{"formula": "WTeMo2O12", "sg": "Cm", "xc": "PBEsol", "average bond length from W to its 6 closest atoms [angstrom]": 1.922, "average bond length from Te to its 6 closest atoms [angstrom]": 1.917}
{"formula": "orthorhombic NbMoW₂Se₈", "sg": "#25", "xc": "r2SCAN+D3(BJ)", "average bond length from W to its 6 closest atoms [angstrom]": 2.536}
{"formula": "monoclinic Hf₃W₃Mo₂N₈", "sg": "#6", "xc": "LDA", "average bond length from W to its 6 closest atoms [angstrom]": 2.180, "average bond length from Hf to its 6 closest atoms [angstrom]": 2.208}
{"formula": "monoclinic ordered NbMo₀.₅W₀.₅S₂Se₂", "sg": "#6", "xc": "r2SCAN+D3(BJ)", "average bond length from W to its 6 closest atoms [angstrom]": 2.514, "average bond length from Mo to its 6 closest atoms [angstrom]": 2.446}